DFT results

Within r2SCAN, Hf substituting for Zr in Zr4Ru7Si6 [Im-3m] (1 in 8) is found to have an energy of substitution of 0.1 eV.

Within PBEsol, the point defect In(Zn) (site 1 of 2) in tetragonal CdZn3S4 [No. 115] (1/12 substitution) is found to have an energy of substitution of 1.6 eV.

The point defect Mg(In) (8-fold site) in monoclinic La3Zn8In3 [No. 12] (1/6 substitution) was studied in PBEsol, where its energy of substitution equals 0.2 eV.

The point defect Ga(Hf) in tetragonal Hf2Si [No. 140] (1/16 substitution) was studied in PET-OMat-S (machine-learned potential), where its energy of substitution equals 1.5 eV.

The point defect Ti(Sc) (site 1 of 3) in tetragonal YSc3Cu4 [No. 123] (1/12 substitution) was studied in LDA (remark: doubtful: it includes the strain energy of another functional's geometry), where its energy of substitution equals 0.6 eV.

Within r2SCAN+D3(BJ)-ATM, Bi substituting for Ag in delafossite AgInO2 [R-3m] (1 in 7) is found to have an energy of substitution of 0.4 eV.

Within PBEsol, the point defect Sc(Pu) in monoclinic PuPd5Al2 [No. 12] (1/4 substitution) is found to have an energy of substitution of -1.1 eV.

The point defect Se(O) (6-fold site) in orthorhombic SrCu2O3 [No. 65] (1/18 substitution) was studied in r2SCAN, where its energy of substitution equals 3.9 eV.